ωB97M-V//r2SCAN+rVV10 predicts that tricarbonyl(trimethylenemethane)ruthenium adsorbed on a full inhibitor layer of acetic acid (bound by AcOH + OH* → C2H3O2* + H2O; 3.4 per nm²), less one molecule per cell, on amorphous SiO<sub>2</sub> surface with an OH density of 4.1 nm⁻² (1.45 nm² periodic slab model) (remark: not checked against measurements; one patch of a glass that a learned potential made; the slab has a lower form) has a ΔE<sub>ads</sub> for the molecularly adsorbed state (negative = stable) of -0.69 eV.